According to Boltzmann equation in r2SCAN+U, Mg2NiO3 (P6_3/mmc) (temperature: 300) has a r2SCAN+U average phonon linewidth-to-frequency ratio at room temperature of 1.1 % and a κ_C/(κ_P + κ_C) at room temperature (r2SCAN+U phonon BTE) of 4.58 %. According to r2SCAN+U, MgNiP2O7 (P1) (remark: the magnetic order is undecided) has a largest atomic magnetic moment of 1.73 μB, a net magnetization of 0.04 T and an E(lowest non-FM order) − E(FM) of 0.0 meV per magnetic atom. According to r2SCAN, Sm2Ge2O7 pyrochlore has a V/N of 11.6 Å³/atom. At the r2SCAN level, a (100)-oriented surface of Cs2PaUO6 (Fm-3m) shows a VBM depth below vacuum of 2.50 eV. At the r2SCAN level, La7Pt3 (P6_3mc) shows a width of the hyperbolic energy window of 0.00 eV, a C* of 15, a L* value of 85, a CIELAB red–green component of -5, a colour coordinate b* of 13 and a smallest principal plasma frequency ħω_p of 1.65 eV. According to r2SCAN+rVV10, a (101)-oriented surface of InSnGeAs (Pmn2_1) has a surface energy σ of 0.87 J/m^2. According to r2SCAN's bands fitted to HSE06's (with spin-orbit coupling), Pb4Te3S (R-3m) (temperature: 600, bands: hse06, carriers: holes, doping: 19) has a band-gap energy of the bands employed, from HSE06 with spin-orbit coupling (SOC) of 0.18 eV. At the G₀W₀@r2SCAN level, GeF3 (Pm-3m) shows a G0W0 band narrowing at the Fermi level (r2SCAN starting point) of 2 %, an occupied band width W_occ (G0W0 starting from r²SCAN) of 4.33 eV and a quasiparticle residue Z_F at the Fermi surface in G₀W₀ starting from r2SCAN of 0.59. According to r2SCAN, Sc3MgAl12 (Im-3m) (spin-orbit: if heavy) has a minimum over directions of the phonon-limited resistivity ρ at room temperature (r2SCAN, with SOC correction if any) of 15.52 micro-ohm cm, a r2SCAN electrical resistivity anisotropy ratio (max/min, including any SOC correction) of 1.00, a Ziman resistivity ρ_e-ph at T = 77 K (r²SCAN plus SOC correction, if any) of 1.33 micro-ohm cm, a temperature coefficient of the phonon-limited resistivity at room temperature (r2SCAN, with any spin-orbit correction) of 0.402 % per K, a r2SCAN Drude scattering time τ of electrons at room temperature, including any SOC correction of 17.0 fs and an unscreened free-carrier plasma energy (r2SCAN meta-GGA, any SOC correction included) of 4.30 eV. According to r2SCAN, Mg4Ni6Ge2AsO16 (C2/m) has a mass density of 5.34 g/cm3, an energy relative to competing phases of 49 meV atom⁻¹, an energy of cohesion of 4.96 eV atom⁻¹ and a density of states at the Fermi level of 0.36 per eV per atom. At the r2SCAN+rVV10 level, BaGe2Te3Se2 (Fd-3m) shows a mass density of 5.28 g/cm3, an energy relative to competing phases of 61 meV atom⁻¹ and an energy of cohesion of 3.57 eV atom⁻¹. According to the Boltzmann equation for a metal (r2SCAN, scaled by Ziman's formula, with PBEsol's spin-orbit correction), Sc4RhPt3 (Im-3m) (spin-orbit: if heavy) has a Ziman resistivity ρ_e-ph at T = 77 K (r²SCAN plus SOC correction, if any) of 3.44 micro-ohm cm. At the r2SCAN level, a (103)-oriented surface of ErNi2P2 (I4/mmm) (no spin) shows a surface energy σ of 1.12 J/m^2. At the r2SCAN level, Ag2InAlTe4 (I-4) shows a rigidity modulus of 16 GPa and a Young's modulus of 42 GPa. According to PBEsol, Mg4Ta2WAu5 (P4/mmm) has a V/N of 17.2 Å³/atom. At the HSE06 level, CaAlBS4 (Ama2) shows a frequency of the highest-intensity Raman-active mode at the HSE06 level of 409 cm⁻¹, an absolute Raman efficiency of the dominant line above 50 cm⁻¹ at the HSE06 level of 212.8 10⁻⁹ per cm and steradian, a HSE06 differential Raman cross section per unit volume summed over all non-LO lines above 50 cm⁻¹ of 880.9 10⁻⁹ per cm and steradian, a strongest-peak-to-total Raman area ratio A_peak/A_total (HSE06) of 24 % and a HSE06 maximum zone-center phonon frequency without the non-analytical term correction of 693 cm⁻¹.